Computed values

At the PBE level, ordered InP₀.₅Sb₀.₅ [P4̄m2] shows a V/N of 31.2 Å^3/atom.
At the PBE level, mercury [I4/mmm] shows a calculated energy gap of 0.00 eV. In experiments on Hg (solid, R-3m), the band gap is 0 eV (a metal, no gap).
At the PBE level, ordered Ga₀.₆Al₀.₄P₀.₂As₀.₈ [R3m] shows an a-axis length of 4.027 Å, a cell length c of 49.33 Å, a D_calc of 4.270 g cm⁻³ and an avg. NN distance r_NN of 2.452 Å.
According to PBEsol, rock-salt SnSe [Fm-3m] (on the lattice of PbSe) has a Voigt–Reuss–Hill shear modulus of 27.45 GPa, an E_Hill of 66.96 GPa, an elastic constant C11 of 103.7 GPa, an elastic constant C12 of 7.81 GPa, an elastic constant C44 of 18.56 GPa and an isotropic Poisson ratio (VRH) of 0.220. In experiments on unstrained SnSe (α, Pnma), the shear modulus is 16 GPa, the Young's modulus is 39 GPa and the Poisson's ratio is 0.22.